Compound & Space group & System & Method & Remark & Result \\
\hline
C11b PdTi2 & - & yttrium-for-palladium substitution (Y_Pd), 1 out of 9 & GGA-PBEsol & - & average DOS within approximately ±0.4 eV of the Fermi level 0.949 states/eV per atom \\
Hf5Co4Zn intermetallic & P4/mmm, no. 123 & - & GGA-PBEsol & - & unit cell dimension a 3.141 Å; c-axis lattice parameter 15.77 Å; density ρ 12.74 g cm⁻³; avg. NN distance r_NN 2.710 Å; shortest nearest-neighbor distance 2.689 Å \\
OsO2Cl2 & - & neutral Os-on-Cl antisite in a sheet, 20-atom cell & HSE12s+SOC & doubtful & work function 7.06 eV \\
YPtAg & Cmcm & - & r2SCAN meta-GGA & - & average DOS within approximately ±0.2 eV of the Fermi level 0.406 states/eV per atom \\
VCo2SiGe & Cmcm, no. 63 & - & r2SCAN meta-GGA & - & net spin moment 0.58 μB/atom \\
ordered In0.125Ga0.5Al0.375N & Pm, no. 6 & oxygen-for-nitrogen substitution (O_N) (site 3 of 8), 1 out of 16 & HSE06 hybrid DFT & doubtful: it includes the strain energy of another functional's geometry & substitution energy -0.51 eV \\
Rh2Al5 intermetallic & P6_3/mmc, no. 194 & zinc-for-rhodium substitution (Zn_Rh) (12-fold site), 1 out of 8 & r2SCAN meta-GGA & - & average DOS within approximately ±0.4 eV of the Fermi level 0.242 states/eV per atom \\
ordered HfPdCuIn0.5Ga0.5 & P-4m2, no. 115 & neutral nitrogen at an interstitial site (N_i), vs. pure elements, 32 atoms/cell & GGA-PBEsol & - & formation energy E_f -0.27 eV \\
HfNb11 intermetallic & Cmmm, no. 65 & (010) surface, 13.9 Å slab & GGA-PBEsol & - & surface energy 2.32 J/m^2 \\
InBi2S4I (010) surface & C2/m, no. 12 & 3.9 Å slab & HSE06 hybrid DFT & - & E_vac − E_VBM 6.92 eV \\
Ag2BeGeS4 & I-4, no. 82 & - & GGA-PBEsol & - & calculated width of the largest electronic gap close to E_F 1.337 eV; calculated HOMO-LUMO gap 1.337 eV \\
ordered SnS0.5Se1.5 & Cm, no. 8 & ultrathin sheet, 2 layers thick & TASK & - & calculated minimum direct band gap 1.650 eV \\
ordered CdS0.4Se0.6 (100) surface & C2, no. 5 & 9.5 Å slab & HSE06 hybrid DFT & - & electron affinity (EA) 4.45 eV \\
Cr5Mn intermetallic & C2/m, no. 12 & (110) surface, 10.6 Å slab & HSE06 hybrid DFT & - & average DOS within approximately ±0.2 eV of the Fermi level 0.603 states/eV per atom \\
Hf3CrAl3Ge2 (hafnium chromium aluminum germanide) & P31m, no. 157 & neutral aluminum vacancy (V_Al), vs. pure elements, 27 atoms/cell & r2SCAN meta-GGA & doubtful & formation energy E_f 1.55 eV \\
Sn2MgCa2BaO8 & P-3, no. 147 & - & HSE06 hybrid DFT & - & heat of formation -2.33 eV per atom \\